DFT results

| Crystal | Space group | System | Theory | Remark | Result |
|---|---|---|---|---|---|
| BaYPt<sub>2</sub>P<sub>2</sub> | #164 | (11-20) surface plane, 8.2 Å thick film | r2SCAN+D3(BJ)-ATM+SOC | - | calculated VBM–CBM gap 0.00 eV |
| Hf4CN3 | C2/m | neutral N-on-C antisite, 48-atom cell | r2SCAN | - | mean density of states in a window of roughly ±0.4 eV centred on E<sub>F</sub> 0.259 states/eV per atom |
| Ru<sub>2</sub>IrCuAl<sub>2</sub> | #123 | - | r2SCAN | - | ΔE<sub>f</sub> -0.43 eV atom⁻¹ |
| AgAl<sub>7</sub> | #225 | Li<sub>Ag</sub> defect, 1 of 4 replaced | HSE06 | doubtful: it includes the strain energy of another functional's geometry | ΔE<sub>sub</sub> -0.40 eV |
| MgZnS2 | Pnma | (001) surface, 13.7 Å film | PBEsol | - | ionization potential (IP) 5.86 eV |
| purple plague (AuAl2) | Fm-3m | V substituting for Au, 1 in 8 | HSE12s+SOC | - | mean density of states in a window of roughly ±0.4 eV centred on E<sub>F</sub> 0.326 states/eV per atom |
| AlB<sub>2</sub>N<sub>2</sub>P | #156 | C<sub>P</sub> defect (3-fold site), doped with 25% carbon | HSE06 | - | mean density of states in a window of roughly ±0.4 eV centred on E<sub>F</sub> 0.062 states/eV per atom |
| MgSiPAs | #9 | - | r2SCAN | - | V/N 22.1 Å³ per atom |